First-principles data

We ran r²SCAN on a (10-14)-oriented surface of Sn2SeS in R3m, #160 and found that its surface energy is 0.15 J/m².
We ran r²SCAN on TiNiPt2 in P4/mmm and found that its spin polarisation of the current, negative for the minority spin is 0.00 %, its lowest plasma frequency of any direction is 2.35 eV, its highest plasma frequency of any direction is 2.67 eV, its resistivity times mean free path is 43.9 10⁻¹⁶ Ω m², its resistivity times mean free path, along the best axis is 41.4 10⁻¹⁶ Ω m² and its resistivity times mean free path, along the worst axis is 50.1 10⁻¹⁶ Ω m².
When Cu2SO4 in Fddd, #70 (temperature: 300) is calculated with Boltzmann equation in the hybrid HSE06 (remark: relaxed again to an a axis 10% longer than its try's), the mean width of the phonons, as a share of their frequency, at 300 K by the Boltzmann equation in HSE06 is 21.80 %.
When Si3C2 in R3m, #160 is calculated with r2SCAN+rVV10, the volume is 11.6 Å³ per atom.
We ran HSE06+D3 on rhombohedral BS and found that its volume is 13.1 Å³ per atom.
We ran HSE06 on CrWO4 in P-1, #2 and found that its volume is 10.3 Å³ per atom.
When P4Se3 in Pnma, #62 is calculated with HSE06, the calculated least direct gap is 2.81 eV.
We ran r²SCAN on Ac2Rh3PdGe4 in P-4m2, #115 and found that its density is 9.63 g/cm³, its energy above competing phases is 32 meV/atom, its cohesive energy is 5.15 eV/atom and its states at Fermi level is 0.74 per eV per atom.